| Compound | Case | Theory | Remark | Average Sn nearest-neighbor distance [angstrom] | Shortest nearest-neighbour bond length at the tin atom [angstrom] | Maximum nearest-neighbour distance of Sn [angstrom] | Sn off-center displacement [angstrom] | Mean NN distance d_NN of the replaced atom (undoped host) [angstrom] |
|---|---|---|---|---|---|---|---|---|
| rutile-phase GeO₂ (space group P42/mnm) with 6.25% of the Ge atoms replaced by Sn (2.2×10²¹ cm⁻³) | periodic array of neutral dopants, at the undoped r2SCAN lattice, site symmetry mmm | r²SCAN | not checked against measurements | 2.001 | 1.997 | 2.010 | 0.00 | 1.888 |